Simulation summary

r2SCAN, of the electrons alone, at long wavelengths predicts that A-type yttrium oxide has a refr. index of 2.028 and a birefringence δ of 0.050. In experiments on Y2O3 (bixbyite, Ia-3), the refractive index is 1.8892 (at 1000 nm).
r²SCAN gives LiRh2In (Fm-3m, no. 225) a magnetization M of 0.00 μB per atom.